According to PBEsol, HfNiGe (F-43m) (-1.2% biaxial strain in the (001) plane) has a hole effective mass (harmonic mean over directions) of 0.528 m₀, an energy relative to the unstrained structure of 4.587 meV/atom and a half-trace of the in-plane stress tensor (compression negative) of -3.783 GPa. According to r2SCAN, rhombohedral Al4C3 (R-3m, No. 166) (+2.4% [0001] uniaxial strain) has a calculated band gap of 1.64 eV. Experimentally, unstrained Al4C3 (R-3m) has a band gap of 3.0 eV (approximate value). At the PBEsol level, tetragonal PbTiO3 (P4mm) (at 4 GPa) (remark: doubtful) shows a c-axis length of 4.001 Å, a theoretical density of 8.374 g/cm3 and a (V − V0)/V0 of -4.498 %. Experiment gives PbTiO3 (P4mm) at ambient pressure a density of 7.9 g/cm³ (single crystal). Experiment gives PbTiO3 (tetragonal perovskite type, P4mm) at ambient pressure a = 3.896, c = 4.136 Å. According to PBEsol, CaI2 (Pnnm, No. 58) has a B0 of 18 GPa.